r2SCAN+rVV10 predicts that the etch step (*Si)SiCl3 → *SiCl + SiCl2(g) (SiCl2 leaving; once the site has reacted with 2 HCl) on Si(100)-(2×1):Cl with one Cl on each dimer atom (1.18 nm^2 surface supercell) (remark: includes the strain of a crowded layer) has a d(Si–Cl) of the new bond in the product of 2.09 angstrom.
r2SCAN+rVV10 gives the etch step (*O)2SiF2 + HCl(g) + H2O(g) → (*O)SiClF2 + *OH + H2O(g) (HCl breaking the Si-O back bond, with H2O as the proton's relay) on α-quartz SiO₂(0001) with a geminal silanol density of 9.7 nm⁻² (supercell cross-section 1.44 nm²) a newly formed Si–Cl bond distance in the product state of 2.00 angstrom and a newly formed O–H bond distance in the product state of 0.97 angstrom.